Computed values

| Crystal | Space group | Case | Functional | Remark | ΔEf [eV] |
|---|---|---|---|---|---|
| TiZr2Te6 | - | neutral tellurium monovacancy (V_Te) (next to 2 Ti and 1 Zr) in a sheet, 27-atom cell, chemical potentials of the pure elements | r2SCAN meta-GGA | - | 2.03 |
| tetragonal GaZr2Sb3 | P-4m2, no. 115 | neutral antimony monovacancy (V_Sb) (9-fold site), 24-atom cell, chemical potentials of the pure elements | SevenNet-0 (machine-learned potential) | - | 2.10 |
| hexagonal MoBaO3 | P63/mmc, no. 194 | neutral oxygen monovacancy (V_O) (site 1 of 2), 40-atom cell, chemical potentials of the pure elements | HSE06 hybrid DFT | doubtful: it includes the strain energy of another functional's geometry | 5.77 |
| orthorhombic HfInAgS4 | Imma, no. 74 | neutral silver-on-hafnium antisite (Ag_Hf), 56-atom cell, chemical potentials of the pure elements | r2SCAN meta-GGA | - | 6.71 |
| rhombohedral Ga4Zn5Ag | R-3m, no. 166 | neutral nitrogen interstitial defect (N_i), 40-atom cell, chemical potentials of the pure elements | BEEF-vdW | doubtful: it includes the strain energy of another functional's geometry | 1.58 |
| tetragonal AlCo4Mn3 | I4/mmm, no. 139 | neutral cobalt-on-aluminum antisite (Co_Al), 32-atom cell, chemical potentials of the pure elements | r2SCAN meta-GGA | - | 0.85 |
| monoclinic Nb5Ta3As3P5 | Cm, no. 8 | neutral niobium monovacancy (V_Nb) (next to 4 As and 2 P), 32-atom cell, chemical potentials of the pure elements | SevenNet-l3i5 (machine-learned potential) | - | 2.15 |
| rhombohedral In7P2As4Sb | R3m, no. 160 | neutral antimony-on-arsenic antisite (Sb_As) (site 3 of 4), 42-atom cell, chemical potentials of the pure elements | DFT (PBEsol) | doubtful: it relaxed to a cell whose proportions differ from the given one's by over 8% | 0.40 |
| monoclinic Fe3NbLi4O12 | P2, no. 3 | neutral lithium-on-iron antisite (Li_Fe) (site 3 of 3), 40-atom cell, chemical potentials of the pure elements | HSE06 hybrid DFT | not the ground state; doubtful: it includes the strain energy of another functional's geometry | 4.53 |
| tetragonal Ag2La5Sb | I4/mcm, no. 140 | neutral silver monovacancy (V_Ag), 32-atom cell, chemical potentials of the pure elements | PET-OMat-S (machine-learned potential) | - | 1.03 |
| tetragonal In2Pt9W | P4/mmm, no. 123 | neutral platinum-on-indium antisite (Pt_In), 24-atom cell, chemical potentials of the pure elements | r2SCAN meta-GGA | - | 1.83 |
| InGaAs2 | R3 | neutral As interstitial, 32-atom cell, from the pure elements | r2SCAN meta-GGA | - | 2.33 |
| tetragonal V7Ge | I4/mmm, no. 139 | neutral germanium monovacancy (v_Ge), in the germanium-rich limit, using a cell of 32 atoms | OFR2 | doubtful: it includes the strain energy of another functional's geometry | 4.00 |
| rhombohedral PdPt4S8 | R-3m, no. 166 | neutral palladium self-interstitial (Pd_i), 26-atom cell, chemical potentials of the pure elements | DFT-LDA | doubtful: it includes the strain energy of another functional's geometry | -0.23 |
| Mg4PtCu | I422 | neutral Cu vacancy, 48-atom cell, from the pure elements | HSE06 hybrid DFT | doubtful: it includes the strain energy of another functional's geometry | 0.70 |
| tetragonal Cu2AgCl4 | P-42m, no. 111 | neutral silver monovacancy (V_Ag), 28-atom cell, chemical potentials of the pure elements | MACE-MPA-0 (machine-learned potential) | - | 0.70 |
| cubic Y3MgC | Pm-3m, no. 221 | neutral magnesium monovacancy (V_Mg), 40-atom cell, chemical potentials of the pure elements | OFR2 | doubtful: it includes the strain energy of another functional's geometry | 1.55 |
| monoclinic In2Cu9Sc | C2/m, no. 12 | neutral hydrogen interstitial defect (H_i), 36-atom cell, chemical potentials of the pure elements | optB88-vdW | doubtful: it includes the strain energy of another functional's geometry | 0.13 |
| trigonal Pt3SnZrSe10 | P3m1, no. 156 | neutral platinum monovacancy (V_Pt) (site 2 of 3), 45-atom cell, chemical potentials of the pure elements | HSE06+D3(BJ) | doubtful: it includes the strain energy of another functional's geometry | 5.01 |
| TaMo10 | C2/m | neutral Ta-on-Mo antisite (site 3 of 5), 33-atom cell, Ta-rich | r2SCAN+D3(BJ)-ATM | - | -0.57 |
| trigonal HfTiCrN3 | P3m1, no. 156 | neutral chromium monovacancy (V_Cr), 24-atom cell, chemical potentials of the pure elements | r2SCAN meta-GGA | not the ground state | 1.05 |
| trigonal ZrHf4S9Se | P3m1, no. 156 | neutral hafnium self-interstitial (Hf_i), 60-atom cell, chemical potentials of the pure elements | rev-vdW-DF2 | doubtful: it includes the strain energy of another functional's geometry | -1.34 |
| monoclinic Ti7CN6 | C2/m, no. 12 | neutral titanium monovacancy (V_Ti) (site 3 of 4), 42-atom cell, chemical potentials of the pure elements | r2SCAN meta-GGA | - | 3.09 |
| orthorhombic Mo5VTi2N4 | Pmm2, no. 25 | neutral molybdenum monovacancy (v_Mo) (site 1 of 5), 24-atom cell, chemical potentials of the pure elements | r2SCAN meta-GGA | - | 2.43 |